Within B3LYP-D4/C-PCM with 12 explicit outer waters, the [VO(O2)2(OH)]²⁻ dianion in the aqueous phase (roughly pentagonal pyramidal, singlet, ligand bound by 4 O; ligand, in any protonation state: peroxide) is found to have an average distance between V and the ligand's coordinating O of 1.892 Å, an average V–O distance to the oxo ligands of 1.604 Å, a V–O(H) bond length (avg.) of 1.948 Å, a count of donated hydrogen bonds to outer-sphere water of 1 and a nHB accepted from outer-shell waters of 8.
Within B3LYP-D4/C-PCM with 12 explicit outer waters, aqueous [VO(H2O2)(O2)(H2O)3]⁺ (pentagonal bipyramidal, singlet, ligand bound by 2 O and 1 OH, protonated at O and coordinated O; ligand, in any protonation state: peroxide) is found to have an average distance between V and the ligand's coordinating O of 1.855 Å, a mean bond length from V to the ligand's OH of 2.210 Å, an average V–O distance to the oxo ligands of 1.581 Å, a mean bond length ⟨V–Ow⟩ of 2.114 Å, a count of donated hydrogen bonds to outer-sphere water of 7 and a nHB accepted from outer-shell waters of 2.